fluorinated (-111) surface of monoclinic HfO₂ with 18.3 fluorine atoms per square nanometer, one impact of a neutral 25 eV Ar atom, incident at 30° from the normal, on a line that passes 1.72 Å from F 1.0 Å above the top and 1.09 Å from Hf 0.5 Å below the top, slab at 0 K
functional: r²SCAN+rVV10 on r²SCAN geometries
remark: not checked against measurements; one trajectory, not a mean
lasting energy change (of the relaxed slab and whatever left it, at rest, over the untouched slab and the free projectile): 0.97 eV

amorphous In-Ga-Zn-O (In:Ga:Zn = 1:3:2), Ga atom (bonded to 4 O; 3.16 Å from the defect) at an O vacancy holding one H (charge -1; as H on metal; the missing O was bonded to 2 Ga and 1 Zn; nearest metals Ga at 1.6 Å, Zn at 1.7 Å, Ga at 1.9 Å, Ga at 2.9 Å and Zn at 3.4 Å)
functional: LAK on r²SCAN geometries
remark: such values missed their lab check; a learned potential made the glass; it may ionize in a larger cell; metals trap two of the electrons, and in HSE06 such forms are almost never as stable as charge +1
quadrupole coupling C_Q of ⁷¹Ga: 8.5 MHz

N on O's site in a stack of monoclinic HfO2(010) between TiN(001) electrodes with 3.7 more O per nm², 4.3 Å from the electrode's outer plane at interface 1, in the monoclinic HfO2, at a site bonded to 3 Hf, 9.4×10¹³ per cm²
functional: HSE
remark: one site in one model; not checked against measurements
formation energy at the electrode's Fermi level (against N2 molecules and O2 molecules): 3.54 eV

tetragonal rutile SnO₂, point defect Oᵢ, total magnetic moment 1 μB for q = +1 and 0 μB for q = 0
functional: HSE
remark: such energies were too low in their lab check
vertical emission energy if radiative (electron capture at charge +1): 0.23 eV
vertical photoionization energy (hole release from charge +1): 2.63 eV

Ge(100)-(2×1):H,OH (one of each per dimer, OH at the same end of every dimer in a row), band of the torsion of OH bonded to Ge (the higher in wavenumber of 2 such; one mode per cell) at the reacting site after the step O-H* + Hf(NEtMe)4 → O-Hf(NEtMe)3* + HNEtMe, A_cell = 1.3 nm²
functional: r²SCAN+rVV10
remark: not checked against measurements; the product may have lower forms
infrared intensity (per cell, field normal to the surface): 0.0 km/mol

monolayer of NbOI₂-type TaOFCl (Cl and F on alternate bridges, with the metals paired across Cl), with no polar displacement, on the polar form's lattice
functional: r²SCAN
remark: not checked against measurements; it has no polar well
energy relative to the polar form: 0.0 meV per 8-atom cell

α-Al₂O₃(0001) slab with a fluorinated surface holding 10.2 F per nm², ligand transfer F* + Al(C2H5)3 → C2H5* + AlF(C2H5)2, which hands C2H5 to a top Al atom (originally bonded to 2 O and 2 F), A = 1.37 nm² per surface cell
functional: r²SCAN+rVV10
remark: this method missed its lab check on barriers; a higher saddle may lie on the way; a more strongly bound state lies off this path; the starting site has a lower form
overall barrier (largest rise from any state to a later one, desorption included): 1.27 eV

GaN, point defect Os_Ga, defect charge +3, total spin 1, approximate point group C3v
functional: HSE
net spin on all the Ga atoms: 0.17 electrons
net spin on all the N atoms: 0.72 electrons
net spin on all the Os atoms: 1.11 electrons